* RuCu3Al3 (space group R3m), uniaxially strained by +1% along [11-20]: HSE06 density of states within about 0.2 eV of the Fermi level 0.362 states/eV per atom, energy relative to the unstrained cell 0.607 meV/atom, uniaxial stress, positive in tension 1.213 GPa
* Ti3S4Te2 (space group C2/m), with the lattice vectors of Hf3S4Te2: r2SCAN+D3(BJ) (remark: doubtful: the average over energy may be far from the value at the Fermi level itself, and can even change the other way) density of states within about 0.2 eV of the Fermi level 0.355 states/eV per atom
* Cs3In3As2 (space group R-3m): SCAN+rVV10 (remark: doubtful: the average over energy may be far from the value at the Fermi level itself, and can even change the other way) density of states within about 0.2 eV of the Fermi level 1.132 states/eV per atom
* Co2PtNi (space group P4/mmm), -1.6% (001) biaxial strain: OFR2 density of states within about 0.2 eV of the Fermi level 0.830 states/eV per atom, mean Fermi velocity 3.811 10⁵ m/s, spin polarisation near the Fermi level -56.95 %, largest spin moment on one atom 1.818 μB
* Ti2AlO (space group P63/mmc): HSE06 density of states within about 0.2 eV of the Fermi level 0.471 states/eV per atom, shear modulus (Hill average) 109.5 GPa, Young's modulus (Hill average) 271.7 GPa, elastic constant C11 316.0 GPa, elastic constant C12 83.60 GPa, elastic constant C13 116.1 GPa
* Y2Cu2Al (space group Cmmm): BEEF-vdW density of states within about 0.2 eV of the Fermi level 0.746 states/eV per atom
* TiSi2C3 (space group P3m1): rev-vdW-DF2 density of states within about 0.2 eV of the Fermi level 0.508 states/eV per atom
* VZrPtS6 (space group P3m1), on the lattice of HfZrPtS6: r2SCAN+D3(BJ) density of states within about 0.2 eV of the Fermi level 0.341 states/eV per atom, spin polarisation near the Fermi level 81.57 %, largest spin moment on one atom 1.419 μB